First-principles data

GW (G0W0 from PBE) run on Cu2Se (Pn-3m) finished: computed lowest direct bandgap = 2.263 eV [experimental value: Cu2Se (fluorite, Fm-3m): band gap = 1.2 eV (300 K, direct, uncertain)]